crystal & symmetry & case & theory & remark & result \\
\hline
gas-phase reaction B(iBu)Cl2 → BHCl2 + Me2C=CH2 & - & - & ωB97M-V//PBE0-D3(BJ) & not checked against measurements & molar enthalpy of reaction, Δ_rH_m, at 298 K 126.3 kJ mol⁻¹; Gibbs energy change on reaction at 298 K and 1 bar 78 kJ mol⁻¹; Gibbs energy change on reaction at 500 K and 1 bar 44 kJ mol⁻¹; Gibbs energy change on reaction at 700 K and 1 bar 10 kJ mol⁻¹ \\
the gas-phase reaction C2H2 → CHC + H & - & - & a collision-limit estimate on ωB97M(2)//PBE0-D3(BJ) with Lindemann falloff & not checked against measurements & log₁₀ kub (s⁻¹), upper bound at T = 300 °C and p(N2) = 100 Pa -38.1 \\
clean (110) surface of GaAs & - & N atom (in C2H6N; bonded to 2 C, and to Ga of the surface) of the adsorbed product of the step Hf(NMe2)4 → Hf(NMe2)3* + NMe2*, adsorption density 0.74 nm⁻² & PBEsol ΔSCF on r²SCAN+rVV10 geometries & its lab check passed, but had no case like this; the product may have lower forms & binding energy Eb of the nitrogen 1s level with respect to the vacuum level of the surface without adsorbates (calibrated to one measured line) 402.34 eV \\
4H-SiC & - & carbon-site palladium (PdC), substitutional site 2b, coordination number 4 with Si ligands, mean bond length at the site 1.88 Å & G0W0 from r²SCAN + r²SCAN relaxation energies & less sure for a partly filled d or f shell; the host's gap may be too narrow; not converged with the cell's size; not checked against measurements & double donor level (+2/+1) above Ev 1.77 eV; donor level (+1/0) above Ev 2.26 eV \\
antipolar Pbca-Hf0.5Zr0.5O2 with 6.25% of the host cations replaced by germanium & - & on a (001) polar-phase template at -1% epitaxial strain, in its own energetically favored orientation, one Hf15Zr15Ge2O64 quasirandom configuration & HSE06 on r²SCAN+rVV10 geometries & not checked against measurements & E_HOMO − E_HOMO(polar Pca2_1 film), anion-aligned 0.10 eV; CBM relative to the polar Pca21 film's CBM, anion-aligned -0.28 eV \\
amorphous CaMgSi2O6 network & - & reaction Si-O + H2O → Si-OH + H-O of one molecule with one Si-O bond, at a representative 1.68 Å Si–O bond, with the attacked Si coordinated by 4 O, and the leaving O by 2 Si and 1 Ca at 89° and 124° to that bond & PBE0-D3(BJ) on r²SCAN+rVV10 geometries & barely checked against measurements; a learned potential made the glass; other bonds change too; probably about 0.2 eV too low, to judge by coupled cluster on molecules; the search is unsure in glasses with a metal; includes a lasting rearrangement of the glass & energy of the activated complex relative to the free gas and the bare glass 1.61 eV \\
reaction CH2NH2* → CHNH2* + H* on Si-terminated ZrSi2(021) (axes c < a < b) & - & - & optB88-vdW//rev-vdW-DF2 & the same calculation in rev-vdW-DF2 missed its lab check & ETS − EIS, with the adsorbed reactant as initial state 1.27 eV \\
amorphous Si3N4 with 4.3 NH2 and 4.3 NH per nm² & - & reaction Mo(CO)6 → MoC6O6(NH2)* (in which the surface's Si-N bond parts, with what it took from the surface in brackets) at a full inhibitor layer of acetic acid (bound by AcOH + NH2* → C2H3O2* + NH3; 4.3 per nm²), 1.16 nm² cell, gas at 10 Pa & transition-state theory on rev-vdW-DF2//r²SCAN+rVV10 & not checked against measurements; its edge-sharing tetrahedra may be unusually reactive; one patch of a glass that a learned potential made; the slab has a lower form; with estimated vibrations & common logarithm of the net per-site reaction rate in s⁻¹ at 150 °C, competition from other reactions ignored -15.5; common logarithm of the net per-site reaction rate in s⁻¹ at 250 °C, competition from other reactions ignored -12.6; common logarithm of the net per-site reaction rate in s⁻¹ at 350 °C, competition from other reactions ignored -11.1 \\
Mo(HBr)(NH2) adsorbed on Mo/N-terminated β-Mo2N(001) & - & - & rev-vdW-DF2 & - & shortest Mo_ads–Mo_surf distance 2.27 Å; d_min(N–Mo), adsorbate N to surface Mo 2.15 Å; adsorbate Mo–Br bond length 2.60 Å; adsorbate Br–H bond length 1.53 Å; adsorbate Mo–N bond length 2.09 Å; adsorbate N–H bond length 1.03 Å \\
bare (111) surface of Cu2O & - & ordered monolayer of the carboxylic acid C19H38O2 (R-COOH → RCOO* + H*, R = octadecyl, H* on a surface anion), grafting density 3.23 molecules/nm², 1 per simulation cell & BEEF-vdW on rev-vdW-DF2 geometries & not checked against measurements; a non-stoichiometric surface may be more stable; protons moved, so the layer isn't quite the equation's product; includes a rearrangement of the surface & energy change per molecule on reaction of the gas with the uncoated surface (negative if energy is released) -2.59 eV \\
non-crystalline HfO2 with 6.7 surface OH groups per square nanometer & - & inhibitor layer of 1-hexyne (bound by BuCCH + OH* → C6H9* + H2O), A = 1.19 nm² per cell & r²SCAN+rVV10 & this method missed its lab check on layers' densities and losses; one patch of a glass that a learned potential made & incremental reaction energy per molecule from 0 to 0.8 molecules per nm² 0.37 eV; incremental reaction energy per molecule from 0.8 to 1.7 molecules per nm² 0.68 eV; incremental reaction energy per molecule from 1.7 to 2.5 molecules per nm² 0.65 eV; incremental reaction energy per molecule from 2.5 to 3.3 molecules per nm² 0.80 eV; incremental reaction energy per molecule from 3.3 to 4.2 molecules per nm² 1.02 eV \\
polar orthorhombic ZrO2 (space group 29) with a cation-site Ti fraction of 6.25% & - & (111) layer under equibiaxial strain of -2%, one Zr30Ti2O64 special quasi-random cell, domain-wall-free switching through Pbcm with oxygen displaced across the cation layers & r²SCAN+rVV10 & - & mean displacement of the anion sublattice relative to the cation sublattice 0.661 Å; average dynamical charge per anion along the switching path -2.02 e \\
the reaction SiH3OC(CH3)(CHC(CH3)(O))* → SiH2OC(CH3)(CHC(CH3)(O))* + H* on Cu(111) & - & - & rev-vdW-DF2 & not checked against measurements; a lower, chelated state may have been missed & ΔE_rxn (species adsorbed separately) -0.56 eV \\
process H2O + GeH(GeH3)(SiH3)2 → GeH(OH)(GeH3)(SiH3) + SiH4 in the aqueous phase & - & in pure water, 1 M undissociated molecules, continuum solvation only & r²SCAN-D4/SMD//B3LYP-D4 & checked against only a few measurements & G(products) − G(reactants) at 25 °C 7.3 kJ mol⁻¹ \\
non-crystalline Al2O3 with 7.2 surface OH groups per square nanometer & - & bis(ethylcyclopentadienyl)ruthenium adsorbed on a full inhibitor layer of acetic acid (bound by AcOH + OH* → C2H3O2* + H2O; 5.4 per nm²), A = 1.11 nm² per cell & transition-state theory on optB88-vdW//r²SCAN+rVV10 & not checked against measurements; crowded by its periodic images; one patch of a glass that a learned potential made; the reference layer relaxed to a lower form; the slab has a lower form; with estimated vibrations & Arrhenius activation energy Ea,des for desorption of the intact molecule, T = 250 °C 0.94 eV; lg(k_des/s⁻¹), molecular desorption, T = 150 °C 7.1; lg(k_des/s⁻¹), molecular desorption, T = 250 °C 9.2; lg(k_des/s⁻¹), molecular desorption, T = 350 °C 10.7 \\
O interstitial in an amorphous In-Zn mixed oxide (In:Zn = 5:1 by moles of metal) & - & at a site where it rests at charge 0 as a peroxide ion, with O bonded to Zn at 2.05 Å, In at 2.30 Å, In at 2.37 Å, and O bonded to In at 2.12 Å, In at 2.23 Å, In at 2.39 Å, Fermi level at the conduction band minimum, against ½O2 & HISS & a learned potential made the glass; not checked against measurements, and a related check on crystals missed; a single hole may be bound too weakly; one site in one model; includes a lasting rearrangement of the glass & defect formation energy, q = -1 -0.50 eV \\
unimolecular gas-phase decomposition of Mg(SiH3)2 to Mg(SiH3) + SiH3 & - & - & r²SCAN-D4//ωB97X-D3(BJ) & not checked against measurements & BDE at 0 K 2.31 eV \\
wurtzite BeO & P63mc & oxygen-site phosphorus (PO), charge state -1 & GGA-PBEsol & - & P-Be bond length (3 nearest Be atoms) 1.90 Å; P–Be stretching force constant for the 3 nearest Be neighbors 15.5 eV/Å²; P–Be distance (4th nearest Be atom) 1.93 Å; k_stretch(P–Be) for the 4th nearest Be 13.0 eV/Å² \\
surface reaction CH3CH2C(O)CHCHC_ads → CH3CHC(O)CHCHC_ads + H_ads on single-crystal Rh(211) & - & - & harmonic transition-state theory on rev-vdW-DF2 & this method missed its lab check on barriers & lg(k_fwd/s⁻¹) at 200 °C 10.1; lg(k_fwd/s⁻¹) at 300 °C 10.7; lg(k_fwd/s⁻¹) at 400 °C 11.1; log10 of the reverse rate constant in s⁻¹ at 300 °C, per site at unit coverages 7.2 \\
zinc-blende InAs & - & arsenic-site oxygen (OAs), atoms exchanged with reservoirs of the pure elements & r²SCAN+rVV10 with HSE06 band edges & not checked against measurements & formation energy (EF = Eg/2) -0.92 eV; stable charge state q at midgap EF 1 e \\
clean ruthenium (0001) surface & - & reaction Hf(NMe2)4 → Hf(NMe2)3* + NMe2* (Hf(NMe2)4 = tetrakis(dimethylamido)hafnium) at a full inhibitor layer of diethyl sulfide (bound by Et2S → C2H5S* + C2H5*; 2.5 per nm²), less one molecule per cell,, A = 1.57 nm² per cell & r²SCAN+rVV10 & not checked against measurements; the inhibitors move aside, over an unknown barrier; the top may be a constrained point on the way into the layer & ETS − E(separated reactants) -0.83 eV; activation energy from the adsorbed state 0.44 eV; shift of the transition-state energy by the inhibitor, inhibited less uninhibited surface, each at its best site 2.36 eV \\
HfZrO4 & Pc & indium interstitial migration, an ordered alloy, path: the lowest for long-range travel along one line, charge +3 & HSE & depends on the cell's size; a rival form or path lies close; not checked against measurements & migration volume (positive if pressure raises the barrier) -0.2 Å^3; dE_m/dε for in-plane biaxial strain, (001) plane (ε > 0 in tension) 6 meV/%; strain derivative of the migration barrier for uniaxial stress along [100] (tensile strain positive) -5 meV/% \\
CH3CHCH2 on Si-terminated tetragonal MoSi2(112) & - & - & optB88-vdW//rev-vdW-DF2 & the same calculation in rev-vdW-DF2 missed its lab check & adsorption energy ΔE_ads (exothermic negative) -1.26 eV; formation energy referenced to gas-phase CH4 and H2 1.54 eV \\
amorphous InGaZnO4 of low density (5.24 g/cm³) & - & In atom (bonded to 6 O; to 5 O without the defect; 2.63 Å from the defect) at interstitial H (charge +1; as a hydroxyl; nearest metals In at 2.6 Å, In at 2.7 Å, Ga at 3.0 Å, Ga at 3.1 Å and Zn at 3.1 Å) & LAK on r²SCAN geometries & such values missed their lab check, which had only other elements; a learned potential made the glass & ¹¹⁵In nuclear quadrupole coupling constant (C_Q) -163 MHz \\
the reaction 9 Mo(s) + SiH(CH3)3(g) → Mo3Si(s) + 3 Mo2C(s) + 5 H2(g) & - & - & optB88-vdW//rev-vdW-DF2 & not checked against measurements & ZPE-uncorrected reaction energy (electronic energies only) -0.32 eV; reaction free energy ΔG(T = 200 °C, pi = 1 bar for each gas) -3.21 eV; reaction free energy ΔG(T = 300 °C, pi = 1 bar for each gas) -3.61 eV; reaction free energy ΔG(T = 400 °C, pi = 1 bar for each gas) -4.04 eV \\
surface reaction CHNC(CH3)NC_ads → CH3C(N)NC_ads + CH_ads at the Al/Co-terminated (110) surface of CoAl & - & - & optB88-vdW//rev-vdW-DF2 & not checked against measurements; the program warned about an electronic state & ΔE_rxn (species adsorbed separately) -0.59 eV \\
tetragonal (P42/nmc) ZrO2 co-doped with 12.5 at.% Y and 12.5 at.% Ta (cation basis) & - & relaxed lattice parameters and positions (zero stress), one Zr24Y4Ta4O64 SQS, no configurational averaging & GGA-PBEsol & not checked against measurements & average ion-clamped dielectric constant ε∞ 5.47 \\
Zn at the Σ17 (530)[001] STGB in bcc Mo & - & areal solute density 1/0.87 nm⁻² & GGA-PBEsol & the same calculation in r2SCAN missed its lab check & solute binding energy at the most stable site relative to a substitutional site in bulk Mo, negative if bound -0.43 eV \\
dissociative electron capture by gaseous NbCl5(CO) to give NbCl4(CO)⁻ and atomic chlorine & - & - & B2GP-PLYP-D3(BJ)//ωB97X-D3(BJ) & not checked against measurements & Eth (thermochemical, 0 K) 0.06 eV \\
gaseous RuO2H2 & - & name: dihydridodioxoruthenium & binary-encounter-Bethe (BEB) theory on Hartree-Fock orbitals with an ωB97M-V threshold & not checked against measurements; its ionization threshold is unsure; Hartree-Fock's electronic state may differ from DFT's & total ionisation cross section σ_ion for 100 eV electrons 7.31 Å²; total ionisation cross section σ_ion for 200 eV electrons 6.32 Å²; total ionisation cross section σ_ion for 500 eV electrons 3.98 Å²; total ionisation cross section σ_ion for 1000 eV electrons 2.49 Å² \\
bare TiN(100) slab & - & acetone adsorbed, A = 1.16 nm² per cell & transition-state theory on rev-vdW-DF2//r²SCAN+rVV10 & not checked against measurements & Arrhenius activation energy Ea,des for desorption of the intact molecule, T = 250 °C 0.91 eV; lg(k_des/s⁻¹), molecular desorption, T = 150 °C 8.0; lg(k_des/s⁻¹), molecular desorption, T = 250 °C 10.1; lg(k_des/s⁻¹), molecular desorption, T = 350 °C 11.5; lg(k_des/s⁻¹), molecular desorption, T = 450 °C 12.5 \\
gaseous Co(allyl)(CO)⁺ & - & doublet, cation of: (allyl)(carbonyl)cobalt & ωB97X-D3(BJ) & - & Hirshfeld atomic charge of Co 0.43 e; q_Hirshfeld(allyl) 0.37 e; Hirshfeld charge of the carbonyl ligand 0.20 e; Hirshfeld ρs(Co) 1.40; Hirshfeld spin population on the allyl ligand -0.38; Hirshfeld spin population on the carbonyl ligand -0.02 \\